* α-cristobalite SiO2(101) with 4.9 single silanols per nm², reaction Co(CO)3(NO) → Co(CO)2(NO)* + CO (neutral ligand's displacement), 1.63 nm² cell: transition-state theory on r2SCAN+rVV10 (remark: not checked against measurements) log10 of the rate of crossing the barrier in s⁻¹ (from the gas at 1 Torr, per free site, 100 °C) -10.8, log10 of the rate of crossing the barrier in s⁻¹ (from the gas at 1 Torr, per free site, 200 °C) -8.2, log10 of the rate of crossing the barrier in s⁻¹ (from the gas at 1 Torr, per free site, 300 °C) -6.5, log10 of the rate of crossing the barrier in s⁻¹ (from the gas at 1 Torr, per free site, 400 °C) -5.2, log10 of the rate constant of crossing the barrier in s⁻¹ (from the adsorbed state, 100 °C) -5.0, log10 of the rate constant of crossing the barrier in s⁻¹ (from the adsorbed state, 200 °C) -1.1